Simulation summary

formula & system & functional & remark & result \\
\hline
W (110), bare & reaction [C6H5N]H* + Ta(NMe2)5 → [C6H5N]Ta(NMe2)4* + HNMe2 (Ta(NMe2)5 = pentakis(dimethylamido)tantalum) at a full inhibitor layer of aniline (bound by aniline → C6H6N* + ½ H2; 2.7 per nm²), 1.48 nm² of surface per supercell & r2SCAN+rVV10 & - & reacting H-N distance at the transition state (shorter of two) 1.26 Å; reacting H-N distance at the transition state (longer of two) 1.34 Å; reacting Ta-N distance at the transition state (shorter of two) 2.20 Å; reacting Ta-N distance at the transition state (longer of two) 2.35 Å \\
a-SiO$_2$ (4.1 OH/nm²) & reaction O-H* + HfCp(NMe2)3 → O-Hf(C5H5)(NMe2)2* + HNMe2 (HfCp(NMe2)3 = (cyclopentadienyl)tris(dimethylamido)hafnium) at a full inhibitor layer of (dimethylamino)dimethyl(octyl)silane (bound by SiMe2(nOct)(NMe2) + H* → SiC10H23* + C2H7N; 2.8 per nm²), less one molecule per cell,, 1.45 nm² of surface per supercell & r2SCAN+rVV10 & an unconfirmed saddle; one patch of a glass that a learned potential made; the reference layer relaxed to a lower form; the slab has a lower form & reacting H-N distance at the transition state 1.46 Å; reacting Hf-O distance at the transition state 2.87 Å; reacting O-H distance at the transition state 1.08 Å; reacting Hf-N distance at the transition state 2.18 Å \\
model Ru native oxide: disordered RuO$_2$ overlayer on Ru(0001), 3.8 OH per nm² & reaction O-H* + Hf(NMe2)4 → O-Hf(NMe2)3* + HNMe2 (Hf(NMe2)4 = tetrakis(dimethylamido)hafnium) at a full inhibitor layer of acetylacetone (enol) (bound by Hacac + OH* → C5H7O2* + H2O; 2.5 per nm²), less one molecule per cell,, 1.57 nm² of surface per supercell & r2SCAN+rVV10 & an unconfirmed saddle; one patch of a glass that a learned potential made; other bonds change too & reacting H-N distance at the transition state 1.02 Å; reacting Hf-O distance at the transition state 3.03 Å; reacting O-H distance at the transition state 2.20 Å; reacting Hf-N distance at the transition state 2.33 Å \\
Ru (0001), bare & reaction [C4H11O3Si]H* + Hf(NMe2)4 → [C4H11O3Si]Hf(NMe2)3* + HNMe2 (Hf(NMe2)4 = tetrakis(dimethylamido)hafnium) at a full inhibitor layer of butyltrihydroxysilane (bound by Si(nBu)(OH)3 → SiC4H11O3* + ½ H2; 5.1 per nm²), 1.57 nm² of surface per supercell & r2SCAN+rVV10 & an unconfirmed saddle & reacting H-N distance at the transition state 1.14 Å; reacting Hf-O distance at the transition state 2.92 Å; reacting O-H distance at the transition state 1.37 Å; reacting Hf-N distance at the transition state 2.18 Å \\